At the DFT-r2SCAN level, ScKS2 (P6_3/mmc, #194) shows a calculated energy gap of 2.2 eV.
At the DFT-PBEsol level, MgVN2 (R-3m) (no spin) shows a D(E) averaged from about 0.4 eV below to about 0.4 eV above EF of 0.486 states/eV per atom and an energy relative to the ferromagnetically initialized configuration of 0.68 meV per V atom.
According to vdW-DF-C09, AgCu2LaBi2 (P-3m1) has a formation energy per atom of -0.2 eV per atom.
At the SevenNet-0 (machine-learned potential) level, Sn3Nb5C (P6_3/mcm, #193) shows a formation energy per atom of -0.3 eV per atom.
According to SevenNet-0 (machine-learned potential), USbBi (P4/nmm, #129) (ε_biax = +2.4% in the (100) plane) has a cell volume per atom of 29 Å³ per atom.
According to TPSS, FeRuLaSi2 (I-4m2, #119) (remark: doubtful: it includes the strain energy of another functional's geometry) has a formation energy per atom of -0.7 eV per atom.
At the M08-HX level, GaSe2 (P1, #1) (uniaxial strain ε = +1.6% along [100]) shows a calculated energy gap of 4.0 eV.
According to PET-OMat-S (machine-learned potential), CrLi3H6 (C2/m, #12) has a cell volume per atom of 8 Å³ per atom.
At the DFT-r2SCAN level, Ni2GeO4 (Fd-3m) shows an a of 8.222 Å, a mass density of 6.071 g/cc and an average nearest-neighbour interatomic distance of 1.860 Å. As measured, it has a = 8.221 Å (spinel).
According to DFT-HSE06, Cd3PCl3 (Pm, #6) has a calculated energy gap of 2.0 eV. Measurements on Cd3PCl3 (phase not stated) find an optical gap of 2.7 eV (UV-visible absorption).
According to Stillinger-Weber (force field), a two-dimensional structure of ordered W0.5Mo0.5S1.5Se0.5 (uniaxial ΔL/L0 = -2% along the in-plane direction orthogonal to a shortest lattice vector) (remark: without LO-TO splitting) has an ω_max(Γ) of 490 cm^-1.
According to DFT-HSE06, V2CO (P6_3/mmc, #194) has a bulk modulus B of 285 GPa.
At the PET-MAD-S 1.6 (machine-learned potential) level, Ca2InAgTe4 (P2/m) shows a formation energy per atom of -1.0 eV per atom.
According to DFT (LDA), ZrTiCN (P4/mmm, #123) has a cell volume per atom of 11 Å³ per atom.
At the PET-MAD-S 1.6 (machine-learned potential) level, Ta5C6 (Cmmm) (remark: doubtful: the cells may differ in a second way, such as a distortion that only some of them made, so their differences needn't come from the stated change) shows a cell volume per atom of 12 Å³ per atom.
At the rigid-ion Morse (force field) level, Ti2ZrBa3O9 (Pmm2, #25) (under an applied pressure of 6 GPa) (remark: doubtful) shows a cell volume per atom of 13 Å³ per atom.